Computed values

Crystal & System & Theory & Remark & Zn 2p3/2 core-level shift with respect to the substrate line [eV] \\
\hline
hydroxylated wz-ZnO(0001) (5.6 μ-OH nm⁻²) & surface Zn atom (bonded to 3 O; 1.4 Å below the adsorbate-free surface's top heavy atom) beside reacted SiH3(NiPr2) (split into C6H16NSi (on O) and H (on Zn)), at a coverage of 0.92/nm² & PBEsol ΔSCF on r²SCAN+rVV10 geometries & its lab check passed, but had no case like this; the slab has an unscreened polarization field; the slab's own field lowers the top's lines by roughly 0.2 eV against the substrate's; other products may be lower & 0.78 \\